Calculated properties

- orthorhombic Ba$_2$MgAs$_2$ (Cmc2$_1$, #36): r²SCAN+rVV10 with HSE06 band edges p-type pinning level above the valence band edge -0.25 eV, depth of the n-type pinning level below E$_C$ -0.34 eV
- Cd$_x$Mg$_{1-x}$Se (x = 0.364) (P6$_3$mc, #186), random alloy: r²SCAN+rVV10 average cadmium–selenium nearest-neighbour (NN) separation 2.64 angstrom, average magnesium–selenium nearest-neighbour (NN) separation 2.57 angstrom
- cubic Ti$_3$AlC (Pm-3m, #221), (111) face, outermost layer C, subsurface Ti$_3$Al: r2SCAN work function φ 5.34 eV
- monoclinic YBiS$_3$ (P2$_1$/m, #11): r²SCAN+rVV10 exfoliation energy per unit area 16.6 meV/Å², energy per atom required to isolate a layer from the bulk 47 meV per atom, ionization potential (IP) of the isolated layer 6.66 eV